threefold-coordinated Ge atom with one dangling bond and three Ge neighbours, near the interface between Al₂O₃ and Ge(001), 0.6 Å into the Ge from interface 2, the lower (001) face of Ge against Al2O3, total charge 0, reaction: among the atoms of Ge• + HCl, a step that breaks O-Al, Al-Cl, O-H and Al-Cl and forms Ge-Cl, Ge-H and Al-O by RPBE (remark: one path at one site in one model; not checked against measurements) -> reaction energy (final less initial state) 1.96 eV
atomic I on Cp-precovered Ir(111) (1.9 Cp/nm²), simulation cell of 1.61 nm² in the surface plane by rev-vdW-DF2 (remark: this method missed its lab check on clean surfaces; the layer has a lower arrangement that the search missed) -> adsorption energy (negative if bound) -2.93 eV
bare β-Ga2O3(010), ordered monolayer of the phosphonic acid C18H39O3P (R-PO(OH)2 → RPO3H* + H*, R = octadecyl, H* on a surface anion), 2.91 molecules per nm², 2 per cell by BEEF-vdW on rev-vdW-DF2 geometries (remark: this kind of calculation missed its lab check; such changes were mostly too negative; protons moved, so the layer isn't quite the equation's product; includes a rearrangement of the surface) -> change in work function on coating (the step in the vacuum level, with no band bending) -0.97 eV
elementary step HCOOH* → HCO* + OH* over Mo(110) in the presence of 2.9 preadsorbed (CH₃)₃CN species per nm², simulation cell of 1.75 nm² in the surface plane by harmonic transition-state theory on rev-vdW-DF2 (remark: this method missed its lab check on clean surfaces' barriers; any barrier to entering the layer is left out) -> log10 of the reaction probability per collision from the gas (300 °C, if the layer doesn't block it) 0.0
In-Zn-O in the amorphous phase (In:Zn at. ratio 2:1), In atom (bonded to 5 O; 3.73 Å from the defect) at interstitial H (charge +1; as a hydroxyl; nearest metals In at 2.6 Å, In at 2.7 Å, In at 3.0 Å, In at 3.1 Å and In at 3.1 Å) by DFT-r2SCAN (remark: such values missed their lab check, which had only other elements; a learned potential made the glass; includes a lasting rearrangement of the glass) -> quadrupole coupling C_Q of ¹¹⁵In 333 MHz, field-gradient asymmetry η 0.34
Si(OSiH₃)(OH)₂–OSiH₃ + H2O (aqueous Si–O cleavage, SiO₂ cluster model), 4 additional explicit water molecules, pure water, associative mechanism by r²SCAN-D4/SMD//B3LYP-D4 (remark: this method missed its lab check; the change with temperature is unreliable) -> log10 of the Eyring rate per bond in s⁻¹ (80 °C, in pure water) 1.3, log10 of the Eyring rate per bond in s⁻¹ (160 °C, in pure water) 1.3
GaP, (Cd_Ga + V_Ga) complex, charge -2, atom: P with 2 Ga at 2.39 to 2.40 Å, 1 P at 2.45 Å and 1 Cd at 2.76 Å, 1.7 Å from the defect by DFT-r2SCAN -> Bader charge of P (ground state) -0.50 e, change in the Bader charge of P (from the perfect crystal) 0.30 e
amorphous In-Ga oxide (In:Ga = 1:2), Ga atom (bonded to 4 O; 3.89 Å from the defect) at an O vacancy (charge 0; the missing O was bonded to 1 In and 2 Ga; nearest metals Ga at 1.5 Å, In at 1.5 Å, Ga at 2.5 Å, Ga at 3.3 Å and In at 3.4 Å) by LAK on r²SCAN geometries (remark: such values missed their lab check; a learned potential made the glass) -> quadrupole coupling C_Q of ⁷¹Ga -13.8 MHz
In-Ga-O in the amorphous phase (In:Ga at. ratio 1:1), Ga atom (neighbours O at 1.79, 1.83 and 1.84 Å; nearest metal Ga at 2.75 Å; 2.03 Å from the defect) at an O vacancy holding one H (charge 0; as H on metal; the missing O was bonded to 1 In and 2 Ga; nearest metals Ga at 2.0 Å, Ga at 2.3 Å, In at 2.4 Å, In at 2.7 Å and In at 3.5 Å) by LAK on r²SCAN geometries (remark: a learned potential made the glass; this form is never the stable one in HSE06) -> net s spin on the atom (in its PAW sphere) 0.036 electrons, net p spin on the atom (in its PAW sphere) 0.069 electrons, net d spin on the atom (in its PAW sphere) 0.018 electrons
acetylacetonate complex Al(acac)(CH₃) adsorbed on the Al-terminated (100) surface of NiAl, acac: acetylacetonate by optB88-vdW//rev-vdW-DF2 (remark: the same calculation in rev-vdW-DF2 missed its lab check) -> formation energy (against Al(s), CH4(g), H2O(g) and H2(g)) 0.60 eV
monoclinic HfO2 (P21/c), S on O's site next to Ti on Hf's site, charge -1, spin 1/2, on the O site with 3 Hf at a mean 2.08 Å, about C1 symmetry, nucleus: O with 1 Ti at 2.02 Å and 3 Hf at 2.10 to 2.20 Å, 2.02 Å from the atom with the most spin by DFT-HSE06 (remark: the sign means little, as η is near 1) -> quadrupole coupling eQVzz/h of ¹⁷O 0.68 MHz, field-gradient asymmetry η 0.94
Ti₂CN (I4₁/amd), nickel diffusing by the vacancy mechanism, alloy with ordered site occupancy, diffusing atom at a Ti lattice site, forming a pair with a missing Ti atom by PBEsol on r²SCAN geometries (remark: the same calculation in r2SCAN missed its lab check) -> activation energy of diffusion at a fixed vacancy concentration 3.26 eV